DFT results

YRhZn4 (space group F-43m) was studied in SOGGA, where its compression modulus equals 128 GPa.

A Cd_Sc center in a sheet of Sc2Se3 (1 of 14 replaced) was studied in HSE, where its theoretical max. energy gap near E_F equals 2.207 eV and its theoretical gap between the highest occupied and lowest unoccupied levels equals 0.000 eV.

Within MS1, a (100) film of CaScTaIr2 (approximately 9 Å thick, with Rh on the outermost Ir sites) is found to have a net magnetization of 0.08 μ_B/atom.

As substituting for Te in K2Na2SeTe (space group P4mm) (1 in 8) was studied in PBEsol+D3(BJ), where its net spin magnetization integrated over the cell equals 0.999 Bohr magnetons and its maximum site-projected spin moment equals 0.295 Bohr magnetons.

The (100) surface of TaPd3 (space group P21/m) (9.5 Å film) was studied in HISS, where its theoretical band gap equals 0.00 eV.

Within r2SCAN+SOC, a neutral Va_Ir center (site 1 of 3) in Ta3Ir5 (space group Cmmm) (in the iridium-rich limit, using a cell of 32 atoms) (remark: doubtful: it includes the strain energy of another functional's geometry) is found to have a formation energy E_f of 2.20 eV.

Within rMS-RPBEl, a neutral Si_Ni center in Ca3Ni4Si4 (space group I-43m) (33-atom simulation cell) is found to have an electronic DOS in a window of about ±0.4 eV centered on the Fermi energy of 0.448 states/eV per atom.

Within HSE, a Mn_Cu center in HfPt6Cu (space group P4/mmm) (1 of 4 replaced) is found to have a substitutional energy of -1.73 eV.

Within HISS, a sheet of Ni5GaSe2 (space group I4/mmm) (2 layers) is found to have an electronic DOS in a window of about ±0.2 eV centered on the Fermi energy of 0.293 states/eV per atom.

Within HISS, the (110) surface of Pt2Ni8Ga (space group C2/m) (10.4 Å film) is found to have an electronic DOS in a window of about ±0.2 eV centered on the Fermi energy of 0.217 states/eV per atom, an electron spin polarization in an energy window around E_F of 1.74 % and a maximum site-projected spin moment of 0.971 Bohr magnetons.

Within GGA-PBEsol, a neutral As_Al center in In5AlAs6 (space group P-1) (48-atom host supercell, chemical potentials taken from the elemental phases) is found to have a formation energy E_f of 0.68 eV.

karrooite (MgTi2O5) (space group Cmcm) was studied in mBEEF, where its theoretical max. energy gap near E_F equals 3.304 eV and its theoretical gap between the highest occupied and lowest unoccupied levels equals 3.304 eV. When MgTi2O5 (Cmcm) is measured, the band gap is 3.4 eV (pseudobrookite).